Computed values

Ca2MgSn3Te6 in C2/m by r2SCAN+rVV10 shifted to the HSE06 gap → computed absorption onset relative to the band gap 0.74 eV, optical absorption edge at 10 μm⁻¹ (direct transitions only) 2.03 eV, α_dir(589 nm) 13 per μm, ideal solar cell efficiency for a 0.5 μm thick absorber with direct absorption only 14.2 %
AgNi2Cl6 in P-31m by hybrid DFT (HSE06) → computed band gap 0.00 eV
Y6AmO12 in R-3 by DFT (r2SCAN) → magnetization 0.13 T
Sr4Mg3Pd2 in C2/m by DFT (r2SCAN) → imaginary part of the dielectric constant due to interband transitions at 3 eV 4.3, imaginary part of the dielectric constant due to interband transitions at 5 eV 2.3
V3TeI4Br3 in P1 by r2SCAN+U+rVV10 → energy above hull (E_hull) 141 meV atom⁻¹, crystal density 5.02 g/cm3, formation energy per atom including spin-orbit coupling -0.678 eV atom⁻¹
La3Ru4Ge4 in I-43m by DFT (r2SCAN) → volume-normalized absorption cross section of a small nanosphere in water (400–700 nm) 11 μm²/μm³, volume-normalized absorption cross section of a small nanosphere in water (700–1350 nm) 4.9 μm²/μm³
SrCu4Sn12 in Im-3 by DFT (r2SCAN) → imaginary part of the dielectric constant due to interband transitions at 3 eV 12, imaginary part of the dielectric constant due to interband transitions at 5 eV 4.4
CoS (cobalt(II) sulfide) in P4/nmm by r2SCAN+rVV10 → unscreened intraband plasma energy 4.24 eV, lowest of the three principal unscreened plasma energies 0.81 eV, energy of the lowest-lying plasmon 4.44 eV, spectral width of the transmission window above the plasmon 0.00 eV, αs (opaque sample) 53 %, T_lum (film thickness 10 nm) 27 %
RbCr(SeO4)2 in P-3 by DFT (r2SCAN) → occupation n_4p per Rb atom 6.0, band center ε_4p − E_VBM of occupied Rb states -8.87 eV, occupation n_3d per Cr atom 4.0, band center ε_3d − E_VBM of occupied Cr states -1.98 eV, occupation n_4p per Se atom 1.4, band center ε_4p − E_VBM of occupied Se states -6.48 eV
Ba2NpSe2S2 in I4/mmm by r2SCAN+rVV10 → minimum neptunium–sulfur bond distance d_min 2.59 Å, minimum neptunium–selenium bond distance d_min 2.79 Å, minimum barium–selenium bond distance d_min 3.18 Å
Ni3Sb2S2 in I213 by DFT (r2SCAN) → occupation n_3d per Ni atom 8.8, nickel 3d band centre (filled states only, Fermi level at zero) -2.35 eV, occupation n_5s per Sb atom 1.8, antimony 5s band centre (filled states only, Fermi level at zero) -9.64 eV, occupation n_5p per Sb atom 3.2, antimony 5p band centre (filled states only, Fermi level at zero) -3.82 eV
Tl2CO3 (thallium carbonate) in C2/m by r2SCAN+rVV10 → hole effective mass at 7° from the c axis 0.99 mₑ, b-axis hole mass mh,b 1.0 mₑ, effective mass of holes at 7° to the bc-plane normal 2.9 mₑ
Ni2RhPt5 in Pbam by DFT (r2SCAN) → average net Bader charge per Ni atom 0.51 e, average net Bader charge per Rh atom 0.13 e, average net Bader charge per Pt atom -0.23 e
Sc4TiO4Se4 in C2/m by r2SCAN shifted to the HSE06 gap → computed absorption onset relative to the band gap 0.15 eV, optical absorption edge at 10 μm⁻¹ (direct transitions only) 0.87 eV, α_dir(589 nm) 3.4 per μm, ideal solar cell efficiency for a 0.5 μm thick absorber with direct absorption only 18.1 %
ThCr2Si2-type BaCu2S2 by DFT (r2SCAN) → stiffness coefficient c11 140 GPa, stiffness coefficient c12 27.0 GPa, stiffness coefficient c13 49.6 GPa, stiffness coefficient c33 121 GPa, stiffness coefficient c44 28.0 GPa, stiffness coefficient c66 21.5 GPa
Sc2ZnSi2 in P4/mbm by DFT (r2SCAN) → ρλ along the worst axis 39.9 ×10⁻¹⁶ Ω m²